Within r²SCAN, trigonal rubidium platinum fluoride (Rb₂PtF₆) (#164) (shear strain of +1.5% between the [112̄0] and [11̄00] directions) is found to have a calculated E_g of 3.23 eV. orthorhombic ordered Sn₀.₅Ge₀.₅ (#51) was studied in GGA-PBEsol, where its calculated E_g equals 0.00 eV. Within HSE06@PBE, tetragonal aluminum tantalum oxide (AlTaO₄) (#115) (pressure: 3 GPa) is found to have a calculated E_g of 5.08 eV. trigonal ordered In₀.₅Ga₀.₅P (#156) (+2% [0001] uniaxial strain, lateral dimensions fixed) was studied in PBEsol+D3(BJ), where its calculated E_g equals 0.62 eV. In the lab, unstrained In0.5Ga0.5P (alloy, F-43m) shows a band gap of 1.92 eV (298 K, totally disordered alloy, near 1:1 Ga:In). tetragonal magnesium gallium aluminum selenide (MgGaAlSe₄) (#82) (pressure: 1 GPa) was studied in HSE, where its calculated E_g equals 3.41 eV. An atomically thin sheet of lead oxide (PbO) was studied in HSE03, where its calculated E_g equals 3.22 eV. Within GGA-PBE, Ag3Cu2NiSn2 (Pm) (-2.25% biaxial strain in the (001) plane, other dimensions held) is found to have a calculated E_g of 0.00 eV. Within GGA-PBEsol, orthorhombic Si₂C₃ (#74) (pressure: 6 GPa) is found to have a calculated E_g of 0.00 eV.